formula & case & functional & result \\
\hline
gaseous SnCl3(OSiH3) & name: trichloro(siloxo)tin & ωB97X-D3(BJ) & distance between the central Sn atom and a coordinating Cl atom 2.275 Å; R_Sn–O 1.914 Å; Cl–Sn–Cl valence angle 110 deg; narrowest Cl–Sn–O angle 108 deg; widest Cl–Sn–O angle 109 deg \\
the product complex of the gas-phase silylation SnCl2 + SiH4 → Sn(SiH3)Cl + HCl & singlet & ωB97X-D3(BJ) & tin–chlorine distance for the bond that the reaction cleaves 3.04 Å; Sn-Cl Mayer bond order (bond broken by the reaction) 0.23; hydrogen–silicon distance for the bond that the reaction cleaves 3.67 Å; H-Si Mayer bond order (bond broken by the reaction) 0.00; Sn–Si distance (bond formed in the reaction) 2.62 Å; Mayer bond order (MBO) of the Sn–Si bond created during the reaction 0.94 \\
gaseous SnCl2(NH2)2⁺ & doublet, cation of: diamidodichlorotin & ωB97X-D3(BJ) & distance between the central Sn atom and a coordinating Cl atom 2.251 Å; shortest distance from the central tin atom to a ligand nitrogen atom 1.955 Å; max. central atom-ligand distance d(Sn-N) 2.208 Å; Cl–Sn–Cl valence angle 117 deg; narrowest Cl–Sn–N angle 97 deg; widest Cl–Sn–N angle 119 deg \\
gaseous SnCl2(NH2)2⁻ & doublet, anion of: diamidodichlorotin & ωB97X-D3(BJ) & distance between the central Sn atom and a coordinating Cl atom 2.552 Å; distance between the central Sn atom and a coordinating N atom 2.050 Å; Cl–Sn–Cl valence angle 171 deg; narrowest Cl–Sn–N angle 92 deg; widest Cl–Sn–N angle 93 deg; N–Sn–N valence angle 109 deg \\
an intermediate of the gas-phase ligand exchange SnCl2 + BH3 → SnHCl + BH2Cl & singlet, with both the old and the new bonds & ωB97X-D3(BJ) & tin–chlorine distance for the bond that the reaction cleaves 2.51 Å; Sn-Cl Mayer bond order (bond broken by the reaction) 0.56; boron–hydrogen distance for the bond that the reaction cleaves 1.29 Å; B-H Mayer bond order (bond broken by the reaction) 0.63; Sn–H distance (bond formed in the reaction) 2.02 Å; Mayer bond order (MBO) of the Sn–H bond created during the reaction 0.33 \\
gaseous SnCl(OH) & name: chloro(hydroxo)tin & ωB97X-D3(BJ) & R_Sn–Cl 2.373 Å; R_Sn–O 1.962 Å; Cl–Sn–O interatomic angle 96 deg \\
gaseous SnCl2(CO) & name: carbonyldichlorotin & ωB97X-D3(BJ) & distance between the central Sn atom and a coordinating Cl atom 2.367 Å; R_Sn–C 2.861 Å; C–Sn–Cl interatomic angle 81 deg; Cl–Sn–Cl valence angle 98 deg \\
gaseous SnCl3(OtBu) & name: (tert-butoxo)trichlorotin & ωB97X-D3(BJ) & distance between the central Sn atom and a coordinating Cl atom 2.287 Å; R_Sn–O 1.918 Å; minimum Cl-Sn-Cl angle 108 deg; largest chlorine–tin–chlorine bond angle 109 deg; narrowest Cl–Sn–O angle 106 deg; widest Cl–Sn–O angle 114 deg \\